First-principles data

## a-SiO2 surface at a coverage of 4.1 F nm⁻², etch step (*O)2SiF2 + HF(g) + HF(g) → (*O)SiF3 + *OH + HF(g) (HF breaking the Si-O back bond, with a second HF as the proton's relay; once the site has reacted with 1 HF), at the silicon atom that originally has 1.56 and 1.57 Å Si-F bonds and 1.60 and 1.60 Å Si-O bonds, losing the 1.60 Å bond, 1.45 nm² per cell
RPBE//r2SCAN+rVV10 results
remark: r2SCAN+rVV10 missed its lab check on barriers; a higher saddle may lie on the way; one patch of a glass that a learned potential made; one site of one small amorphous model; the surface is metastable, as it has a lower form
activation energy E_a with respect to the adsorbed reactant state: 0.97 eV
E_TS (relative to separated reactants): 0.97 eV
reverse barrier from the adsorbed products: 1.46 eV

## 6-layer stack of BN in Ab Ca Ab Bc Ab Bc stacking, atomic planes listed from the bottom, A/B/C for anions and a/b/c for cations
rev-vdW-DF2 with spin-orbit coupling results
remark: not checked against measurements
share of the CBM partial charge density in layer 5 from the bottom: 15 %
share of the CBM partial charge density in layer 6 from the bottom: 4 %